DFT results

Within r2SCAN+U, double perovskite MnNiTb2O6 is found to have a Ni site magnetic moment without 4f moments of 1.65 μ_B and a Mn site magnetic moment without 4f moments of 2.71 μ_B.

HoTiSi (space group P4/nmm) was studied in r2SCAN, where its Ho site magnetic moment without 4f moments equals -0.14 μ_B and its Ti site magnetic moment without 4f moments equals 0.68 μ_B.

Within r2SCAN, Fe2HoGe2 (space group I4/mmm) is found to have a Fe site magnetic moment without 4f moments of 2.76 μ_B and a Ge site magnetic moment without 4f moments of -0.05 μ_B.